DFT results

formula & space group & theory & remark & E$_{f}$ [eV atom⁻¹] \\
\hline
cubic Sr$_{2}$Ir & Fm$\bar{3}$m & r2SCAN+D3(BJ)-ATM & - & -0.12 \\
orthorhombic Ta$_{4}$Ga$_{2}$C & Pbam & GAM & doubtful: it includes the strain energy of another functional's geometry & -0.23 \\
tetragonal TiTaNbRu$_{3}$ & P4mm & r2SCAN+SOC & doubtful: it includes the strain energy of another functional's geometry & -0.50 \\
monoclinic ordered Mg$_{0.25}$Hg$_{0.25}$Zn$_{0.375}$Cd$_{0.125}$S & Pm & hybrid DFT (HSE06) & - & -0.86 \\